compound; symmetry; case; functional; result
In2CuCo; P6/mmm; Al_In (next to 3 Co, 3 Cu and 3 In), 1/18 substitution; DFT (PBEsol); "D(E) averaged from about 0.4 eV below to about 0.4 eV above EF 0.705 states/eV per atom; near-EF spin polarization -50.09 %; total magnetic moment per cell 8.834 μB; maximum local spin moment 1.018 μB"
BaLa2Co; R3m; Au substituting for Co, 1 in 7; HISS; D(E) averaged from about 0.4 eV below to about 0.4 eV above EF 0.909 states/eV per atom